Calculated properties

When Ba2CrF6 in Cmce is calculated with r2SCAN+U, the calculated density is 5.17 g/cm^3.
We ran r2SCAN on Ta<sub>3</sub>MnRu<sub>4</sub> in Pmmm, no. 47 and found that its abs(m<sub>spin</sub>) on Mn (SOC) is 3.95 μ_B.